DFT results

Al substituting for In, with H added, near the a-HfO2/a-In3GaZn2O8 interface (d_int = 1.5 Å (in a-In3GaZn2O8, from interface #1)) was studied in HISS (remark: one site in one model; one charge is only metastable; the passivant doesn't stay bonded at the defect; its depth differs with its charge; the same calculation in HSE06 missed its lab check), where its (+1/0) charge transition level above the VBM of amorphous In3GaZn2O8 equals 6.38 eV. oxygen vacancy with 2 incorporated hydrogen atoms near the interface of amorphous Al2O3 on amorphous In3GaZn2O8 (d_int = 0.4 Å (in a-In3GaZn2O8, from interface #1)) was studied in r2SCAN (remark: one site in one model; one charge is only metastable; the passivant doesn't stay bonded at the defect; includes a wider rearrangement of the stack; the same calculation in HSE06 missed its lab check), where its (+4/+3) charge transition level above the VBM of amorphous In3GaZn2O8 equals 2.97 eV.